compound & symmetry & case & theory & remark & e²Qq/h of ¹¹⁵In [MHz] & quadrupolar asymmetry parameter η$_Q$ & atomic spin population (Voronoi partitioning) [electrons] & l = 0 projected spin population in the atom's PAW sphere [electrons] & local p-channel spin population (PAW-sphere projection) [electrons] \\
\hline
bixbyite In2O3 & Ia-3 & C on O's site next to Ga on In's site, charge +3, spin 1/2, on the In site with 6 O at a mean 2.19 Å, about C1 symmetry, nucleus: In with 5 O at 2.09 to 2.31 Å, 3.4 Å from the atom with the most spin & HSE & probably depends on the cell's size & 224 & 0.88 & 0.011 & 0.008 & 0.001 \\